Calculated properties

low quartz (SiO$_{2}$), substitutional Hf impurity at the Si site adjacent to a substitutional N impurity at the O site, charge +2, spin 1/2, about C1 symmetry, nucleus: Hf with 5 O at 1.87 to 2.47 Å and 1 N at 2.15 Å, part of the defect, 2.15 Å from the atom with the most spin; PBEsol on HSE06 geometries (remark: the isotropic part lacks core polarization); ¹⁷⁷Hf Fermi contact hyperfine interaction -21.4 MHz; dipolar ¹⁷⁷Hf hyperfine coupling constant T (A∥ = a$_{iso}$ + 2T) 1.98 MHz
the reaction CHCHCHCHC* + O* → CCHCHCHC* + OH* on Pt(111); harmonic transition-state theory on RPBE//rev-vdW-DF2; log10 of the forward rate constant in site⁻¹ s⁻¹ at 200 °C and unit coverages 0.8; log10 of the forward rate constant in site⁻¹ s⁻¹ at 300 °C and unit coverages 3.0; log10 of the forward rate constant in site⁻¹ s⁻¹ at 400 °C and unit coverages 4.5; log10 k$_{b}$ (s⁻¹ per site, unit coverages) at 300 °C -2.6
one Ti adatom at the A step of Ir(111), the step with a square microfacet; transition-state theory on RPBE with r2SCAN+rVV10's prefactor (remark: the same calculation in r2SCAN+rVV10 missed its lab check on barriers; the prefactor is assumed, and may be tenfold off); push-out rate per path for descending the step at 25 °C 0.50 s⁻¹; push-out rate per path for descending the step at 100 °C 190 s⁻¹; push-out rate per path for descending the step at 250 °C 170000 s⁻¹; push-out rate per path for descending the step at 400 °C 7.4e+06 s⁻¹
gaseous HfH2, name: hafnium dihydride; PBE0-D3(BJ)//ωB97X-D3(BJ); EA (adiabatic) 0.59 eV
α-Al2O3 (R-3c), C on O's site next to N on O's site, charge +2, C1 symmetry, local vibrational mode: the 2nd highest of 2; PBEsol at r2SCAN's lattice (remark: its lab check passed, but had no case like this; may lie within the host's longitudinal optical band); harmonic frequency 885 cm^-1
H$_{2}$* dissociation to 2 H* on IrAl(110) (Al/Ir termination, 8.8 CH$_{3}$/nm² precoverage), supercell area of 1.02 nm²; r2SCAN+rVV10//rev-vdW-DF2 (remark: the same calculation in rev-vdW-DF2 missed its lab check on clean surfaces' barriers; the barrier may be too low, as DFT didn't follow the whole path; the clean surface's value is doubtful; it binds differently on the clean surface); E$_{TS}$(covered) − E$_{TS}$(clean), both relative to the gas phase 1.23 eV
MgZnO$_{2}$(Pmc21):Ce_Zn 6.25%, 1.3×10²¹ cm⁻³, ordered alloy, periodically repeated neutral dopants, lattice constants fixed at the undoped r2SCAN values, no SOC; TASK on r2SCAN geometries (remark: the same calculation in HSE06 missed its lab check); rigid-band optical effective mass of the undoped host along the a axis at the same electron density 0.502 m0; optical effective mass along b of the undoped host in the rigid-band approximation at the same electron concentration 0.531 m0; m*$_{opt}$ ∥ c (undoped host, rigid bands, same n) 0.513 m0
cubic Y$_{2}$O$_{3}$, substitutional Zn impurity at the Y site, charge 0, spin 1/2, on the Y site with 6 O at a mean 2.28 Å, about C1 symmetry, nucleus: O with 1 Zn at 2.21 Å and 3 Y at 2.29 to 2.33 Å, 2.95 Å from the atom with the most spin; hybrid DFT (HSE06) (remark: a lower, rearranged state exists); spin-up minus spin-down p occupation in the atom's PAW sphere 0.040 electrons
fluorine interstitial (F_i) in a-In-Ga-Zn-O with In:Ga:Zn = 3:1:1, average over sites; DD-PBE0 + transition-state theory with r2SCAN prefactors (remark: a learned potential made the glass; not checked against measurements; a lower hop is often missed; one hop doesn't show how mobile it is); log₁₀(k/s⁻¹) for the lowest-barrier F hop to another site, q = -1, 100 °C 0.9; log₁₀(k/s⁻¹) for the lowest-barrier F hop to another site, q = -1, 250 °C 4.4; log₁₀(k/s⁻¹) for the lowest-barrier F hop to another site, q = -1, 400 °C 6.3
non-crystalline In–Ga–Zn oxide with [In]:[Ga]:[Zn] = 4:1:1, In atom (bonded to 6 O; 2.48 Å from the defect) at interstitial H (charge -1; as a hydroxyl; nearest metals Zn at 2.5 Å, In at 2.5 Å, In at 2.7 Å, In at 2.8 Å and In at 3.0 Å); LAK on r2SCAN geometries (remark: such values missed their lab check, which had only other elements; a learned potential made the glass; metals trap two of the electrons, and in HSE06 such forms are almost never as stable as charge +1; includes a lasting rearrangement of the glass); quadrupole coupling constant C_Q of ¹¹⁵In -278 MHz
AlN(10$\bar{1}$0) slab with each top Al terminated by a single OH and each top N by a single H, surface O atom (bonded to W of the adsorbate; accepting an H bond from O; 1.6 Å above the adsorbate-free surface's top heavy atom) beside reacted WF6 (turned into F6OW (with O from the slab, on Al)), at a coverage of 1.08/nm²; r2SCAN on r2SCAN+rVV10 geometries (remark: the surface is metastable, as it has a lower form; other products may be lower); net Bader charge of the oxygen atom in the ground state -0.91 e; Bader charge on O in the core-hole state, including the charge of the hole -0.56 e
reaction Al(N(CH3)2)Cl* → AlCl* + N(CH3)2* on Al/Cu-terminated θ-CuAl2(101); rev-vdW-DF2 (remark: this method missed its lab check); E$_{a}$ from the adsorbed reactant 0.71 eV
CaF2 (Fm-3m), interstitial H, net spin 0 μB at charge +1 and 1 μB at charge 0; HISS (remark: one charge is never the lowest (negative U); this method missed its lab check); (+1/0) level relative to the valence band maximum 7.12 eV; (+1/0) level's depth below the conduction band minimum 3.47 eV
non-crystalline Ga-Zn oxide of metal composition Ga:Zn = 1:2, O atom (neighbours Zn at 1.93 Å (which has 4 O), Zn at 1.97 Å (4 O), Zn at 2.14 Å (5 O), Zn at 2.24 Å (4 O); 2.74 Å from the defect) at interstitial H (charge -1; as H on metal; nearest metals Zn at 1.6 Å, Zn at 1.7 Å, Zn at 2.3 Å, Zn at 2.5 Å and Ga at 2.9 Å); HSE06 ΔSCF on r2SCAN geometries (remark: not checked against measurements; a learned potential made the glass; usually not the lowest form at this charge; without the cell's charged background, about 0.2 eV higher per unit of positive charge); O 1s core-level binding energy shift relative to the O average in the defect-free film -1.07 eV
V_O near the orthorhombic HfO$_{2}$(100)/amorphous Al$_{2}$O$_{3}$ interface, site with 2 Al and 2 Hf neighbors in amorphous Al$_{2}$O$_{3}$, 0.1 Å away from interface 2; hybrid DFT (HSE06) (remark: one site in one model; this method missed its lab check); isotropic Al-27 hyperfine coupling constant of the atom with the largest spin density, charge state +1 344.4 MHz
orthorhombic iridium silicide IrSi (Pnma, No. 62), Cl at a vacancy trap on the Ir sublattice, Cl coordinated by 4 Si and 1 Ir; RPBE on rescaled r2SCAN geometries (remark: not checked against measurements; the small cell strains the interstitial, raising its energy); interstitial Cl–vacancy binding energy without zero-point correction (positive = attractive) 3.21 eV; zero-point-corrected vacancy binding energy E$_{bind}$ of interstitial Cl (ZPE from r2SCAN, positive when binding is favorable) 3.22 eV